Relaxed structures from a DFT study of an ordered alloy with Ru on 1 of 16 W sites in W (Im-3m); neutral W15Ru cell of symmetry Pm-3m, in tension along [100]

They can include metastable forms, forms that only their symmetry keeps from distorting, and reference structures, such as a clean host or a free molecule. Many lattices were held, and may come from another functional.

The crystal with its guest (W15Ru), relaxed in r2SCAN with the lattice free:
{"group": "Pm-3m", "cell": {"a": 6.317}, "sites": [["Ru", "1a", 0, 0, 0], ["W", "1b", 0.5, 0.5, 0.5], ["W", "3c", 0, 0.5, 0.5], ["W", "3d", 0, 0, 0.5], ["W", "8g", 0.2507, 0.2507, 0.2507]]}

The crystal with its guest (W15Ru), relaxed in r2SCAN with its tensile strain held at 1% and its other strains free:
{"group": "P4/mmm", "cell": {"a": 6.299, "c": 6.38}, "sites": [["Ru", "1a", 0, 0, 0], ["W", "1b", 0, 0, 0.5], ["W", "1c", 0.5, 0.5, 0], ["W", "1d", 0.5, 0.5, 0.5], ["W", "2e", 0, 0.5, 0.5], ["W", "2f", 0, 0.5, 0], ["W", "8r", 0.2507, 0.2507, 0.2508]]}

The crystal with its guest (W15Ru), relaxed in r2SCAN with its tensile strain held at 2.5% and its other strains free:
{"group": "P4/mmm", "cell": {"a": 6.273, "c": 6.475}, "sites": [["Ru", "1a", 0, 0, 0], ["W", "1b", 0, 0, 0.5], ["W", "1c", 0.5, 0.5, 0], ["W", "1d", 0.5, 0.5, 0.5], ["W", "2e", 0, 0.5, 0.5], ["W", "2f", 0, 0.5, 0], ["W", "8r", 0.2506, 0.2506, 0.251]]}

The crystal with its guest (W15Ru), relaxed in r2SCAN with its tensile strain held at 5% and its other strains free:
{"group": "P4/mmm", "cell": {"a": 6.229, "c": 6.633}, "sites": [["Ru", "1a", 0, 0, 0], ["W", "1b", 0, 0, 0.5], ["W", "1c", 0.5, 0.5, 0], ["W", "1d", 0.5, 0.5, 0.5], ["W", "2e", 0, 0.5, 0.5], ["W", "2f", 0, 0.5, 0], ["W", "8r", 0.2505, 0.2505, 0.2513]]}

The crystal with its guest (W15Ru), relaxed in r2SCAN with its tensile strain held at 7.5% and its other strains free:
{"group": "P4/mmm", "cell": {"a": 6.183, "c": 6.79}, "sites": [["Ru", "1a", 0, 0, 0], ["W", "1b", 0, 0, 0.5], ["W", "1c", 0.5, 0.5, 0], ["W", "1d", 0.5, 0.5, 0.5], ["W", "2e", 0, 0.5, 0.5], ["W", "2f", 0, 0.5, 0], ["W", "8r", 0.2504, 0.2504, 0.2517]]}

The crystal with its guest (W15Ru), relaxed in r2SCAN with its tensile strain held at 10% and its other strains free:
{"group": "P4/mmm", "cell": {"a": 6.136, "c": 6.948}, "sites": [["Ru", "1a", 0, 0, 0], ["W", "1b", 0, 0, 0.5], ["W", "1c", 0.5, 0.5, 0], ["W", "1d", 0.5, 0.5, 0.5], ["W", "2e", 0, 0.5, 0.5], ["W", "2f", 0, 0.5, 0], ["W", "8r", 0.2502, 0.2502, 0.2524]]}

The crystal with its guest (W15Ru), relaxed in r2SCAN with its tensile strain held at 12.5% and its other strains free:
{"group": "P4/mmm", "cell": {"a": 6.083, "c": 7.106}, "sites": [["Ru", "1a", 0, 0, 0], ["W", "1b", 0, 0, 0.5], ["W", "1c", 0.5, 0.5, 0], ["W", "1d", 0.5, 0.5, 0.5], ["W", "2e", 0, 0.5, 0.5], ["W", "2f", 0, 0.5, 0], ["W", "8r", 0.2498, 0.2498, 0.2536]]}

The crystal with its guest (W15Ru), relaxed in r2SCAN with its tensile strain held at 15% and its other strains free:
{"group": "P4/mmm", "cell": {"a": 6.023, "c": 7.264}, "sites": [["Ru", "1a", 0, 0, 0], ["W", "1b", 0, 0, 0.5], ["W", "1c", 0.5, 0.5, 0], ["W", "1d", 0.5, 0.5, 0.5], ["W", "2e", 0, 0.5, 0.5], ["W", "2f", 0, 0.5, 0], ["W", "8r", 0.2495, 0.2495, 0.252]]}

The crystal with its guest (W15Ru), relaxed in r2SCAN with its tensile strain held at 17.5% and its other strains free:
{"group": "P4/mmm", "cell": {"a": 5.952, "c": 7.422}, "sites": [["Ru", "1a", 0, 0, 0], ["W", "1b", 0, 0, 0.5], ["W", "1c", 0.5, 0.5, 0], ["W", "1d", 0.5, 0.5, 0.5], ["W", "2e", 0, 0.5, 0.5], ["W", "2f", 0, 0.5, 0], ["W", "8r", 0.249, 0.249, 0.2491]]}

The crystal with its guest (W15Ru), relaxed in r2SCAN with its tensile strain held at 13.45% and its other strains free:
{"group": "P4/mmm", "cell": {"a": 6.06, "c": 7.166}, "sites": [["Ru", "1a", 0, 0, 0], ["W", "1b", 0, 0, 0.5], ["W", "1c", 0.5, 0.5, 0], ["W", "1d", 0.5, 0.5, 0.5], ["W", "2e", 0, 0.5, 0.5], ["W", "2f", 0, 0.5, 0], ["W", "8r", 0.2495, 0.2495, 0.253]]}

The crystal with its guest (W15Ru), relaxed in PBEsol with the lattice free:
{"group": "Pm-3m", "cell": {"a": 6.291}, "sites": [["Ru", "1a", 0, 0, 0], ["W", "1b", 0.5, 0.5, 0.5], ["W", "3c", 0, 0.5, 0.5], ["W", "3d", 0, 0, 0.5], ["W", "8g", 0.2509, 0.2509, 0.2509]]}

The crystal with its guest (W15Ru), relaxed in PBEsol with its tensile strain held at 1% and its other strains free:
{"group": "P4/mmm", "cell": {"a": 6.272, "c": 6.354}, "sites": [["Ru", "1a", 0, 0, 0], ["W", "1b", 0, 0, 0.5], ["W", "1c", 0.5, 0.5, 0], ["W", "1d", 0.5, 0.5, 0.5], ["W", "2e", 0, 0.5, 0.5], ["W", "2f", 0, 0.5, 0], ["W", "8r", 0.2508, 0.2508, 0.251]]}

The crystal with its guest (W15Ru), relaxed in PBEsol with its tensile strain held at 2.5% and its other strains free:
{"group": "P4/mmm", "cell": {"a": 6.245, "c": 6.448}, "sites": [["Ru", "1a", 0, 0, 0], ["W", "1b", 0, 0, 0.5], ["W", "1c", 0.5, 0.5, 0], ["W", "1d", 0.5, 0.5, 0.5], ["W", "2e", 0, 0.5, 0.5], ["W", "2f", 0, 0.5, 0], ["W", "8r", 0.2508, 0.2508, 0.2511]]}

The crystal with its guest (W15Ru), relaxed in PBEsol with its tensile strain held at 5% and its other strains free:
{"group": "P4/mmm", "cell": {"a": 6.199, "c": 6.606}, "sites": [["Ru", "1a", 0, 0, 0], ["W", "1b", 0, 0, 0.5], ["W", "1c", 0.5, 0.5, 0], ["W", "1d", 0.5, 0.5, 0.5], ["W", "2e", 0, 0.5, 0.5], ["W", "2f", 0, 0.5, 0], ["W", "8r", 0.2506, 0.2506, 0.2515]]}

The crystal with its guest (W15Ru), relaxed in PBEsol with its tensile strain held at 7.5% and its other strains free:
{"group": "P4/mmm", "cell": {"a": 6.154, "c": 6.763}, "sites": [["Ru", "1a", 0, 0, 0], ["W", "1b", 0, 0, 0.5], ["W", "1c", 0.5, 0.5, 0], ["W", "1d", 0.5, 0.5, 0.5], ["W", "2e", 0, 0.5, 0.5], ["W", "2f", 0, 0.5, 0], ["W", "8r", 0.2504, 0.2504, 0.2518]]}

The crystal with its guest (W15Ru), relaxed in PBEsol with its tensile strain held at 10% and its other strains free:
{"group": "P4/mmm", "cell": {"a": 6.104, "c": 6.92}, "sites": [["Ru", "1a", 0, 0, 0], ["W", "1b", 0, 0, 0.5], ["W", "1c", 0.5, 0.5, 0], ["W", "1d", 0.5, 0.5, 0.5], ["W", "2e", 0, 0.5, 0.5], ["W", "2f", 0, 0.5, 0], ["W", "8r", 0.2501, 0.2501, 0.2525]]}

The crystal with its guest (W15Ru), relaxed in PBEsol with its tensile strain held at 15% and its other strains free:
{"group": "P4/mmm", "cell": {"a": 5.98, "c": 7.235}, "sites": [["Ru", "1a", 0, 0, 0], ["W", "1b", 0, 0, 0.5], ["W", "1c", 0.5, 0.5, 0], ["W", "1d", 0.5, 0.5, 0.5], ["W", "2e", 0, 0.5, 0.5], ["W", "2f", 0, 0.5, 0], ["W", "8r", 0.2494, 0.2494, 0.2503]]}

The crystal with its guest (W15Ru), relaxed in PBEsol with its tensile strain held at 13.75% and its other strains free:
{"group": "P4/mmm", "cell": {"a": 6.014, "c": 7.156}, "sites": [["Ru", "1a", 0, 0, 0], ["W", "1b", 0, 0, 0.5], ["W", "1c", 0.5, 0.5, 0], ["W", "1d", 0.5, 0.5, 0.5], ["W", "2e", 0, 0.5, 0.5], ["W", "2f", 0, 0.5, 0], ["W", "8r", 0.2494, 0.2494, 0.2521]]}

The crystal with its guest (W15Ru), relaxed in PBEsol with its tensile strain held at 12.5% and its other strains free:
{"group": "P4/mmm", "cell": {"a": 6.045, "c": 7.077}, "sites": [["Ru", "1a", 0, 0, 0], ["W", "1b", 0, 0, 0.5], ["W", "1c", 0.5, 0.5, 0], ["W", "1d", 0.5, 0.5, 0.5], ["W", "2e", 0, 0.5, 0.5], ["W", "2f", 0, 0.5, 0], ["W", "8r", 0.2496, 0.2496, 0.2524]]}

The crystal with its guest (W15Ru), relaxed in RPBE with the lattice free:
{"group": "Pm-3m", "cell": {"a": 6.376}, "sites": [["Ru", "1a", 0, 0, 0], ["W", "1b", 0.5, 0.5, 0.5], ["W", "3c", 0, 0.5, 0.5], ["W", "3d", 0, 0, 0.5], ["W", "8g", 0.2509, 0.2509, 0.2509]]}

The crystal with its guest (W15Ru), relaxed in RPBE with its tensile strain held at 1% and its other strains free:
{"group": "P4/mmm", "cell": {"a": 6.357, "c": 6.44}, "sites": [["Ru", "1a", 0, 0, 0], ["W", "1b", 0, 0, 0.5], ["W", "1c", 0.5, 0.5, 0], ["W", "1d", 0.5, 0.5, 0.5], ["W", "2e", 0, 0.5, 0.5], ["W", "2f", 0, 0.5, 0], ["W", "8r", 0.2508, 0.2508, 0.251]]}

The crystal with its guest (W15Ru), relaxed in RPBE with its tensile strain held at 2.5% and its other strains free:
{"group": "P4/mmm", "cell": {"a": 6.33, "c": 6.535}, "sites": [["Ru", "1a", 0, 0, 0], ["W", "1b", 0, 0, 0.5], ["W", "1c", 0.5, 0.5, 0], ["W", "1d", 0.5, 0.5, 0.5], ["W", "2e", 0, 0.5, 0.5], ["W", "2f", 0, 0.5, 0], ["W", "8r", 0.2508, 0.2508, 0.2512]]}

The crystal with its guest (W15Ru), relaxed in RPBE with its tensile strain held at 5% and its other strains free:
{"group": "P4/mmm", "cell": {"a": 6.284, "c": 6.695}, "sites": [["Ru", "1a", 0, 0, 0], ["W", "1b", 0, 0, 0.5], ["W", "1c", 0.5, 0.5, 0], ["W", "1d", 0.5, 0.5, 0.5], ["W", "2e", 0, 0.5, 0.5], ["W", "2f", 0, 0.5, 0], ["W", "8r", 0.2506, 0.2506, 0.2515]]}

The crystal with its guest (W15Ru), relaxed in RPBE with its tensile strain held at 7.5% and its other strains free:
{"group": "P4/mmm", "cell": {"a": 6.238, "c": 6.854}, "sites": [["Ru", "1a", 0, 0, 0], ["W", "1b", 0, 0, 0.5], ["W", "1c", 0.5, 0.5, 0], ["W", "1d", 0.5, 0.5, 0.5], ["W", "2e", 0, 0.5, 0.5], ["W", "2f", 0, 0.5, 0], ["W", "8r", 0.2505, 0.2505, 0.2519]]}

The crystal with its guest (W15Ru), relaxed in RPBE with its tensile strain held at 10% and its other strains free:
{"group": "P4/mmm", "cell": {"a": 6.187, "c": 7.013}, "sites": [["Ru", "1a", 0, 0, 0], ["W", "1b", 0, 0, 0.5], ["W", "1c", 0.5, 0.5, 0], ["W", "1d", 0.5, 0.5, 0.5], ["W", "2e", 0, 0.5, 0.5], ["W", "2f", 0, 0.5, 0], ["W", "8r", 0.2501, 0.2501, 0.2528]]}

The crystal with its guest (W15Ru), relaxed in RPBE with its tensile strain held at 15% and its other strains free:
{"group": "P4/mmm", "cell": {"a": 6.067, "c": 7.332}, "sites": [["Ru", "1a", 0, 0, 0], ["W", "1b", 0, 0, 0.5], ["W", "1c", 0.5, 0.5, 0], ["W", "1d", 0.5, 0.5, 0.5], ["W", "2e", 0, 0.5, 0.5], ["W", "2f", 0, 0.5, 0], ["W", "8r", 0.2494, 0.2494, 0.2514]]}

The crystal with its guest (W15Ru), relaxed in RPBE with its tensile strain held at 12.5% and its other strains free:
{"group": "P4/mmm", "cell": {"a": 6.131, "c": 7.173}, "sites": [["Ru", "1a", 0, 0, 0], ["W", "1b", 0, 0, 0.5], ["W", "1c", 0.5, 0.5, 0], ["W", "1d", 0.5, 0.5, 0.5], ["W", "2e", 0, 0.5, 0.5], ["W", "2f", 0, 0.5, 0], ["W", "8r", 0.2497, 0.2497, 0.253]]}
